DFT results

Within DFT (PBEsol), Ta2Ru [P4/mmm] is found to have an atomic volume of 16.2 Å³ per atom.

The (10-10) surface of ZrNi2Sn [P63/mmc] (7.3 Å film) was studied in HSEsol, where its density of states within about 0.2 eV of the Fermi energy equals 0.346 states/eV per atom.

Within DFT (PBEsol), the (010) surface of Rb2CaSn2Se4 [C2/m] (4.2 Å film) is found to have a theoretical E<sub>g</sub> of 1.26 eV.

Within HSE06 hybrid DFT, Sc<sub>4</sub>S<sub>5</sub>Se [C2/m, no. 12] is found to have a theoretical min. direct gap of 1.025 eV.

Sn substituting for As in Sc2PAs [P4/mmm] (1 in 8) was studied in optB88-vdW, where its density of states within about 0.4 eV of the Fermi energy equals 0.224 states/eV per atom.

Within HSE06 hybrid DFT, a Cs<sub>Rb</sub> center in elpasolite Rb<sub>2</sub>NaCrF<sub>6</sub> (sublattice concentration 1/6) is found to have a theoretical max. energy gap near E<sub>F</sub> of 5.791 eV, a theoretical E<sub>gap</sub> (HOMO-LUMO) of 5.791 eV, a cell spin magnetic moment of 9 μB and a largest local magnetic moment (spin contribution) of 2.584 μB.

A neutral V<sub>Ge</sub> center (4-fold site) in TiCoGe<sub>2</sub> [P4/nmm, no. 129] (relative to the pure elements, supercell of 32 atoms) was studied in vdW-DF2 (remark: doubtful: it includes the strain energy of another functional's geometry), where its formation energy E<sub>f</sub> equals 0.85 eV.

CsRbNa<sub>2</sub>SeS [Imm2, no. 44] was studied in DFT-LDA, where its harmonic mean of the directional hole effective masses equals 1.148 m_0.

Within r2SCAN meta-GGA, Al substituting for In in SrNi4In2 [I4/mcm] (1 in 8) is found to have a substitution energy of -0.52 eV.

Within r2SCAN meta-GGA, PdRhRu12 [P2/m] is found to have a density of states within about 0.4 eV of the Fermi energy of 1.060 states/eV per atom and a mixing energy relative to PdRu<sub>6</sub> and RhRu<sub>6</sub> in the R-3m structure of 8.234 meV per atom.

Within DFT (PBEsol), a PtAg<sub>2</sub>Cu<sub>3</sub>(11-20) slab [R3m, no. 160] (8.1 Å thick) is found to have a vacuum work function of 4.57 eV.

Within PBEsol+DMFT, TiPd<sub>2</sub>SiGe [I4mm, no. 107] is found to have a theoretical E<sub>g</sub> of 0.00 eV.

Ti<sub>6</sub>Fe<sub>2</sub>CoIr<sub>3</sub> [I4mm, no. 107] was studied in DFT (PBEsol), where its net magnetization equals 0.06 Bohr magnetons per atom.

Within DFT (PBEsol), Ta<sub>2</sub>WMo<sub>6</sub> [C2/m, no. 12] is found to have a lowest optical phonon frequency at Γ (imaginary shown as negative) of 140.4 cm-1.

A neutral V<sub>Hf</sub> center in HfCoAl<sub>5</sub> [P4/mmm, no. 123] (relative to the pure elements, supercell of 28 atoms) was studied in DFT (PBEsol), where its formation energy E<sub>f</sub> equals 1.74 eV.

Within HSE12, a Ti<sub>4</sub>MoCo<sub>3</sub>(110) slab [P4/mmm, no. 123] (4.3 Å thick) (remark: doubtful) is found to have a density of states within about 0.2 eV of the Fermi energy of 0.457 states/eV per atom.